First-principles data

Calculations on TiInP2 (P4/mmm) with SevenNet-l3i5 (machine-learned potential) yield a shear modulus (Hill average) of 40.14 GPa, a Young's modulus (Hill average) of 105.1 GPa, an elastic constant C11 of 140.3 GPa, an elastic constant C12 of 79.20 GPa, an elastic constant C13 of 55.71 GPa and an elastic constant C33 of 166.2 GPa.
Calculations on SiGe (P63mc) (in the unit cell of SiSn) with DFT-PBEsol yield a shear modulus (Hill average) of 38.80 GPa, a Young's modulus (Hill average) of 71.45 GPa, an elastic constant C11 of 76.90 GPa, an elastic constant C12 of -4.79 GPa, an elastic constant C13 of -10.33 GPa and an elastic constant C33 of 82.14 GPa.
Calculations on NiAgCu2 (R3m) with MACE-MPA-0 (machine-learned potential) yield a shear modulus (Hill average) of 44.79 GPa, a Young's modulus (Hill average) of 120.0 GPa, an elastic constant C11 of 210.2 GPa, an elastic constant C12 of 100.4 GPa, an elastic constant C13 of 75.13 GPa and an elastic constant C33 of 204.9 GPa.
Calculations on Mg2SnSiO6 (R3) with DFT-PBE yield a shear modulus (Hill average) of 90.32 GPa, a Young's modulus (Hill average) of 227.3 GPa, an elastic constant C11 of 332.9 GPa, an elastic constant C12 of 127.3 GPa and an elastic constant C13 of 66.83 GPa.